HISS predicts that an O vacancy with added F near the interface of orthorhombic Hf0.5Zr0.5O2(100) on amorphous SiO2 (1.9 Å into the amorphous SiO2 from interface 1) (remark: one site in one model; shallow levels aren't counted) has a thermodynamically stable charge state at E_F = E_VBM of orthorhombic Hf0.5Zr0.5O2 of 1 e and a favoured charge state with the Fermi level at the conduction band edge of orthorhombic Hf0.5Zr0.5O2 of -1 e.
r2SCAN predicts that an O vacancy near the interface of orthorhombic Hf0.5Zr0.5O2(100) on amorphous Al2O3 (3.9 Å deep in the a-Al2O3 layer measured from interface 2, bonded to 3 Al) (remark: one site in one model; shallow levels aren't counted; a nearby site is lower; a lower state of another sort isn't counted; includes a wider rearrangement of the stack; a lower structure may be missing) has a thermodynamically stable charge state at E_F = E_VBM of orthorhombic Hf0.5Zr0.5O2 of 2 e and a favoured charge state with the Fermi level at the conduction band edge of orthorhombic Hf0.5Zr0.5O2 of 0.00 e.